When monoclinic MgBi2O6 (C2/m) is calculated with DFT (r2SCAN), the median of the optical transition energies is 4.008 eV.
We ran DFT-PBEsol on orthorhombic Ag2HgSiS4 (Pmn2_1) and found that its median of the optical transition energies is 4.696 eV and its orientationally averaged effective hole mass (harmonic average) is 0.796 m₀.